formula; space group; case; functional; bandgap of the input band structure (HSE06 with SOC) [eV]
InLaH6; R-3; temperature: 300, bands: hse06, carriers: holes, doping: 19; r²SCAN's bands fitted to HSE06's (with spin-orbit coupling); 2.57
ZnSr2N2; I4/mmm; temperature: 300, bands: hse06, carriers: holes, doping: 19; r²SCAN's bands fitted to HSE06's (with spin-orbit coupling); 1.65